According to DD-PBE0, interstitial H in amorphous In-Ga-Sn oxide (In:Ga:Sn = 4:1:1) (Fermi level at the conduction band minimum, against ½H2) (remark: a learned potential made the glass; the activation energy is too high, to judge by measurements on In-Ga-Zn oxides) has a σ(E_f,min + E_m,LR) over samples, q = +1 of 0.07 eV.

According to HSE06 (relaxed in HSE06), H interstitial in amorphous In-Ga-O (In:Ga = 1:5) (Fermi level at the conduction band minimum, against ½H2) (remark: a learned potential made the glass; the activation energy is too high, to judge by measurements) has a σ(E_f,min + E_m,LR) over samples, q = +1 of 0.12 eV.